First-principles data

monoclinic hafnium oxide, vacant O site paired with Ca incorporated on the Hf sublattice, charge +1, spin 1/2, on the O site with 3 Hf at a mean 2.08 Å, about C1 symmetry, nucleus: Hf with 7 O at 2.04 to 2.23 Å, 2.23 Å from the atom with the most spin by DFT-HSE06 (remark: this charge is never the stable one; the isotropic part lacks core polarization) → ¹⁷⁷Hf principal hyperfine coupling constant (smallest in magnitude) -16.4 MHz, ¹⁷⁷Hf A-tensor eigenvalue of intermediate magnitude -17.1 MHz, ¹⁷⁷Hf A-tensor eigenvalue of largest magnitude -18.6 MHz
ordered Hf0.5Zr0.5O2 (Pc, No. 7), N incorporated on the O sublattice paired with C incorporated on the O sublattice, polar orthorhombic phase, Hf and Zr in alternate (001) planes, charge 0, spin 1/2, on the O site with 2 Hf and 2 Zr at a mean 2.19 Å and the O site with 2 Hf and 2 Zr at a mean 2.19 Å, about C1 symmetry, nucleus: Hf with 6 O at 2.03 to 2.39 Å and 1 C at 2.60 Å, 2.6 Å from the atom with the most spin by DFT-HSE06 (remark: the isotropic part lacks core polarization) → ¹⁷⁷Hf principal hyperfine coupling constant (smallest in magnitude) 26.8 MHz, ¹⁷⁷Hf A-tensor eigenvalue of intermediate magnitude 28.2 MHz, ¹⁷⁷Hf A-tensor eigenvalue of largest magnitude 46.1 MHz